rev-vdW-DF2 predicts that adsorbed BF + adsorbed H → adsorbed HF + adsorbed B over Rh(211) has a boron-fluorine distance in the activated complex (bond being broken) of 1.77 Å, a r(F···H) of the newly forming bond in the transition structure of 1.02 Å, a ν_imag of the transition state (magnitude, slab frozen) of 217 1/cm, a net QTAIM charge on the adsorbate in the transition state of 0.32 e and an E_ZPE(TS) − E_ZPE(IS) of -0.01 eV. rev-vdW-DF2 predicts that the reaction BHF* → BH* + F* on W(110) has a boron-fluorine distance in the activated complex (bond being broken) of 1.92 Å, a ν_imag of the transition state (magnitude, slab frozen) of 355 1/cm, a net QTAIM charge on the adsorbate in the transition state of -1.07 e and an E_ZPE(TS) − E_ZPE(IS) of -0.03 eV.